Computed values

Within dielectric-dependent range-separated hybrid r2SCAN, a vacancy of Mo beside O on S's site in free-standing monolayer 2H-MoS2 (remark: such values missed their lab check) is found to have an ε(−1/−2) − E_v of 2.40 eV, an E_c − ε(−1/−2) of 0.35 eV and an ε(-1/-2) vs. vacuum of -4.26 eV.
Within r2SCAN+rVV10, Cl on S's site in free-standing monolayer 1T-ZrS2 (remark: a shallow level, mostly set by the cell's size; depends on the cell's size; such values missed their lab check) is found to have an ε(+1/0) − E_v of 1.33 eV, an E_c − ε(+1/0) of 0.20 eV and an ε(+1/0) vs. vacuum of -5.47 eV.
Hf substituting for Zn (Hf(Zn)) in SnZn2O4 [P4_122, no. 91] (site 4a, first coordination shell 6 × O, average site–O distance 2.13 Å) was studied in DD-RSH-CAM + a hydrogenic model with r2SCAN's band mass (remark: spin-orbit coupling matters here, and is left out; less sure for a partly filled d or f shell; the host's gap may be too wide), where its ε(+2/+1) − E_v equals 4.67 eV, its E_c − ε(+2/+1) equals 0.11 eV, its ε(+1/0) − E_v equals 4.75 eV and its E_c − ε(+1/0) equals 0.03 eV.
Within DFT-HSE06, the Nb–vacancy complex (Nb(Hf)–V(O)) in m-HfO2 (O site with 4 Hf ligands, mean bond length 2.20 Å, net spin moment 0 μB when the charge is +1 and 1 μB when it is 0) is found to have an ε(+1/0) − E_v of 3.89 eV and an E_c − ε(+1/0) of 1.83 eV.